Formula	Symmetry	Case	Theory	Remark	⁶⁷Zn Fermi contact parameter a [MHz]	Zn-67 anisotropic HFCC A_dip (A∥ = A_iso + 2A_dip) [MHz]
wurtzite GaN	-	Mg_Ga–Zn_Ga pair, charge 0, spin 1, about Cs symmetry, nucleus: Zn with 4 N at 1.97 to 2.08 Å, part of the defect, 2.08 Å from the atom with the most spin	HSE06 hybrid DFT	probably depends on the cell's size; the isotropic part lacks core polarization	-33.5	2.63
InGaZnO4	P2/m	Mn_Ga center, Ga and Zn ordered in rows, charge -1, spin 5/2, about Cs symmetry, nucleus: Zn with 4 O at 1.93 to 2.01 Å, 3.33 Å from the atom with the most spin, mean of 2 alike	PBEsol on HSE06 geometries	the isotropic part lacks core polarization	2.18	0.14
wurtzite ZnO	-	Na_Zn–Na_Zn pair, charge -1, spin 1/2, about Cs symmetry, nucleus: Zn with 4 O at 1.92 to 1.99 Å, 3.08 Å from the atom with the most spin	PBEsol on HSE06 geometries	another electronic state than HSE06's; the isotropic part lacks core polarization	-2.87	-0.18
rutile SnO2	-	Nb_Sn–Zn_Sn pair, charge 0, spin 1/2, about Cs symmetry, nucleus: Zn with 5 O at 2.00 to 2.27 Å, part of the defect, 2.27 Å from the atom with the most spin	PBEsol on HSE06 geometries	the isotropic part lacks core polarization	-7.08	-0.10